Crystal	Space group	Method	Volume [Å^3/atom]
SbCrO3	R3c, no. 161	SOGGA11	12.5